First-principles data

| crystal | space group | functional | remark | directional harmonic mean hole mass ⟨1/m_h*⟩⁻¹ [m₀] |
|---|---|---|---|---|
| cubic perovskite PbHfO3 | - | PBE+U | doubtful | 1.642 |
| TaNbV2O10 | Pm | PBE | - | 2.537 |